With HSE06-D3(BJ)//r2SCAN+rVV10, we obtain for the reaction O-H* + O-SiH(NMe2)2* → (O)2SiH(NMe2)* + HNMe2 (later ligand exchange; following O-H* + SiH(NMe2)3 → O-SiH(NMe2)2* + HNMe2; the grafted Si is bonded to one O of the surface) on hydroxylated monoclinic HfO2(-111), with 2.3 terminal OH and 2.3 bridging OH per nm² (1.31 nm² cell) (remark: other bonds change too) a calculated electronic gap of the thin slab model with its surface states in the TS structure of 4.58 eV, a calculated thin-slab E_g including surface states after reaction and desorption of any gaseous byproduct of 5.86 eV, an ε_HOMO of the product slab relative to the vacuum level after removal of any volatile product of -7.12 eV and an energy of the slab's lowest unoccupied state relative to the vacuum level after reaction and removal of any gas-phase product of -1.26 eV.

Calculations on N_O at a perfect a-type screw dislocation in the basal plane in ZnO [P6_3mc] (Burgers vector 1/3⟨11-20⟩, line along ⟨11-20⟩, core structure: shuffle set, in the middle of a six-membered ring, one defect per 12.9 Å of line) with DFT (r2SCAN) yield a d_min(N–X) in bulk, X = any neighboring atom, charge state 0 of 1.95 angstrom, a Löwdin partial charge of N in the bulk for the 0 charge state of -1.40 e, a Hirshfeld magnetic moment of N in the bulk in charge state 0 of 0.48 μ_B and a bulk defect relaxation volume (q = 0) of 0.2 Å³.

Calculations on one Cl2 molecule in methyl-terminated OSG (SiCOH) with Me/Si = 1.0 (Si22C22O33H66 cell) (most favorable site in one cell, center to nearest glass atom 1.9 Å before insertion, shortest contact after insertion 2.66 Å for Cl–H) with r2SCAN on r2SCAN+rVV10 geometries (remark: not checked against measurements; the glass is a bond-switching model; for the intact gas, which may also react with the glass) yield a ΔE_sol (free gas → dissolved state, negative if exothermic) of 0.02 eV.

With HISS, we obtain for an O vacancy near the interface of amorphous HfO2 on amorphous SiO2 (model 2) (1.0 Å into the amorphous HfO2 from interface 1) (remark: one site in one model; shallow levels aren't counted; a lower structure may be missing) a stable charge state at the VBM of amorphous HfO2 of 2 e and a most stable charge state when E_F lies at the CBM of a-HfO2 of 0.00 e.

Calculations on a Zn–Zn defect pair (Zn_Al–Zn_Al) in α-Al2O3 (charge 0, spin 1, about Ci symmetry, nucleus: Zn with 6 O at 1.91 to 2.16 Å, part of the defect, 1.98 Å from the atom with the most spin, mean of 2 alike) with PBEsol on HSE06 geometries (remark: HSE06, which gave the structure, may spread the hole too far) yield a N↑ − N↓ in the atom's Voronoi cell of 0.122 electrons.

With DFT (PBEsol), we obtain for potassium-substituted perovskite SrZrO3 with 1 O vacancy, 2 K for Sr per 8 formula units (min-energy config. found, stress = 0, SG Pm, axes a_pc ≤ b_pc ≤ c_pc) (remark: not checked against measurements; includes local shifts around the defects) a polar displacement parallel to a averaged over zirconium sites of 0.017 angstrom, an average polar displacement of Zr along b of 0.008 angstrom and a mean Zr polar displacement along the c axis of 0.000 angstrom.

With r2SCAN+rVV10, we obtain for a 5-layer stack of H-MoTe2 in AbA BcB CaC BcB AbA stacking (stacking notation starts at the bottom, capitals mark anions) an interlayer distance between the facing atomic planes of layers 1 and 2 from the bottom of 3.566 angstrom, an interlayer distance between the facing atomic planes of layers 2 and 3 from the bottom of 3.560 angstrom, an interlayer distance between the facing atomic planes of layers 3 and 4 from the bottom of 3.560 angstrom and an interlayer distance between the facing atomic planes of layers 4 and 5 from the bottom of 3.566 angstrom.

With B2GP-PLYP-D3(BJ)//ωB97X-D3(BJ), we obtain for the gas-phase dissociative ionization e⁻ + Co(NH2)(iPr-amd) → Co(NH2)⁺ + iPr-amd + 2 e⁻ (iPr-amd: N,N'-diisopropylacetamidinato) (remark: not checked against measurements) a thermodynamic threshold energy at 0 K of 11.49 eV.

With ωB97M-V//ωB97X-D3(BJ), we obtain for the reactant complex of the gas-phase abstraction Ta((CH3)3CN)(N(CH3)2)3 + OH → Ta((CH3)3CN)(CH3NCH2)(N(CH3)2)2 + H2O (doublet) (remark: not checked against measurements) a relative enthalpy ΔH at 298 K (isolated reactants taken as zero) of -209.4 kJ mol⁻¹.

With r2SCAN ΔSCF on r2SCAN+rVV10 geometries, we obtain for an O atom (bonded to C, and to Ga of the surface) of intact adsorbed Mo(CO)6 on clean GaN(10-10) surface (adsorption density 1.01 nm⁻²) (remark: not checked against measurements) a ΔE_B(O 1s) vs. O bonded to C in gas-phase molybdenum hexacarbonyl of -2.90 eV, an initial-state part of the O 1s shift (relative to O bonded to C in gaseous hexacarbonylmolybdenum) of -1.32 eV and a final-state (screening) part of the O 1s shift (relative to O bonded to C in gaseous hexacarbonylmolybdenum) of -1.58 eV.

Calculations on the loss of one F atom from adsorbed RhF6 to the Rh(111) surface, leaving RhF5* and F*, at a silicon precoverage of 9.9 atoms per nm² (slab cell with a surface area of 1.01 nm²) with harmonic transition-state theory on RPBE//rev-vdW-DF2 (remark: may be too fast, as any rise to the separated fragments isn't counted; further bonds break past the saddle) yield a log10 of the reactive sticking coefficient at 300 °C of 0.0.

With PBEsol on HSE06 geometries, we obtain for a Ca–Fe defect pair (Ca_Ga–Fe_Ga) in β-Ga2O3 (charge +1, spin 3/2, on the Ga site with 6 O at a mean 2.00 Å and the Ga site with 6 O at a mean 2.00 Å, about C1 symmetry, nucleus: O with 1 Fe at 1.91 Å and 3 Ga at 1.91 to 2.25 Å, 1.91 Å from the atom with the most spin) (remark: the ground state is unsure) an a_iso(¹⁷O) of -1.41 MHz, an A_dip(¹⁷O) (A∥ = A_iso + 2A_dip) of 2.55 MHz, an eQV_zz/h at the ¹⁷O nucleus of -4.48 MHz and a N↑ − N↓ in the atom's Voronoi cell of -0.014 electrons.

With hybrid DFT (HSE06), we obtain for an Al–F defect pair (Al_Ti–F_O) in anatase TiO2 [I4_1/amd] (charge +1, spin 1/2, about C1 symmetry, nucleus: O with 1 Al at 1.84 Å and 2 Ti at 1.90 to 1.98 Å, 2.65 Å from the atom with the most spin) (remark: a lower, rearranged state exists) a principal component of A(¹⁷O) with the smallest absolute value of -2.44 MHz, an intermediate-magnitude principal value of the ¹⁷O hyperfine tensor of -2.60 MHz, an oxygen-17 hyperfine interaction tensor eigenvalue farthest from zero of -22.2 MHz and a core correction A_1c to the ¹⁷O Fermi-contact hyperfine coupling of 5.34 MHz.

With RPBE + harmonic transition-state theory on rescaled rev-vdW-DF2 geometries and vibrations, we obtain for outward diffusion of O at the Ni/Si-terminated NiSi(010) surface (axes b < a < c, 1.7 O atoms/nm², from its most stable site 2.15 to 4.3 Å deep to that up to 2.15 Å deep) (remark: not checked against measurements; metastable, as a structure with a displaced host atom lies lower; rough, as the saddle is mainly a motion of other atoms; the saddle leads to a state with a displaced host atom) a log₁₀[k(200 °C)/s⁻¹] of 11.8, a log₁₀[k(300 °C)/s⁻¹] of 12.0 and a log₁₀[k(400 °C)/s⁻¹] of 12.1.

Calculations on the reaction Ga(CH3)3(g) → Ga(CH3)2* + CH3* (dissociative adsorption; Ga(CH3)2 goes to the N atom and CH3 to the Ga atom) at two bonded surface atoms (bare Ga and bare N) on bare In0.25Ga0.75N(10-10) surface (in-plane supercell area 1.39 nm²) with transition-state theory on RPBE//r2SCAN+rVV10 (remark: r2SCAN+rVV10 missed its lab check on barriers; a barrierless path may exist; one random arrangement of the alloy; the saddle may be that of another motion) yield a base-10 logarithm of the per-site rate (s⁻¹, per free site) of barrier crossing from the gas at 1 Torr and 1100 °C of 0.4.

With LC-ωPBE-D3(BJ)/SMD//B3LYP-D4, we obtain for the aqueous cleavage of the Si-O bond of Si(OH)2F-OSiH3 (a cluster model of SiO2) by HF (6 further explicit waters, etchant at 1 mol/L, associative path) (remark: this method missed its lab check; the change with temperature is unreliable) a decadic logarithm of the Eyring–Polanyi rate per bond in s⁻¹ at 80 °C with etchant at 1 mol dm⁻³ of 5.0.